Calculated properties

crystal; space group; case; functional; remark; average volume per atom [Å³/atom]
C2H4FNS; P-1; at 3 GPa; r2SCAN+D3(BJ); doubtful: this method may have relaxed the cell to another structure than the given one; 9.2
BiSn3Pt4Ba2; P-4m2; -; DFT (LDA); -; 23.7
Co2Pt4Ni3; C2/m; -; EAM (force field); -; 12.5
SnLaO; P4/nmm; -; hybrid DFT (HSE06); -; 23.3